Simulation summary

A surface Ru atom (bonded to H and 9 Ru, and to C of the adsorbate; 0.1 Å above the adsorbate-free surface's top heavy atom; one of 3 alike) beside reacted Mo(C6H6)2 (split into C12H10Mo (on Ru) and 2 × H (on Ru)) on pristine Ru(0001) (adsorbed at an areal density of 0.99/nm²) was studied in r²SCAN+rVV10 (remark: other products may be lower), where its bond length Ru-H equals 1.82 Å, its shortest bond length Ru-Ru equals 2.62 Å, its longest bond length Ru-Ru equals 2.77 Å and its bond length Ru-C (to the adsorbate) equals 2.08 Å.